{"formula": "hexagonal GaN (P63mc) with Ge substituting for 2.78% of the N atoms (1.2×10²¹ cm⁻³)", "case": "periodic neutral impurities, r2SCAN lattice of the undoped host, spin-orbit coupling neglected", "xc": "LAK on r2SCAN geometries", "remark": "not checked against measurements; the valence band edge is ill-defined", "calculated mean energy of the majority-spin Ge p level in the gap (above the valence band edge) [eV]": 0.71, "calculated bottom of the majority-spin Ge p level in the gap (above the valence band edge) [eV]": 0.28, "calculated top of the majority-spin Ge p level in the gap (above the valence band edge) [eV]": 1.07, "occupation of the majority-spin Ge-p level between the VBM and CBM [%]": 100, "share on Ge of the majority-spin Ge p level in the gap [%]": 30}
{"formula": "GaN (P63mc) with Ge on 6.25% of the N sites (2.7×10²¹ cm⁻³)", "case": "periodic array of neutral dopants, at the undoped r2SCAN lattice, no spin-orbit coupling", "xc": "r2SCAN meta-GGA", "remark": "not checked against measurements; the valence band edge is ill-defined", "calculated mean energy of the majority-spin Ge p level in the gap (above the valence band edge) [eV]": 0.85, "calculated bottom of the majority-spin Ge p level in the gap (above the valence band edge) [eV]": -0.19, "calculated top of the majority-spin Ge p level in the gap (above the valence band edge) [eV]": 1.92, "occupation of the majority-spin Ge-p level between the VBM and CBM [%]": 91, "share on Ge of the majority-spin Ge p level in the gap [%]": 31}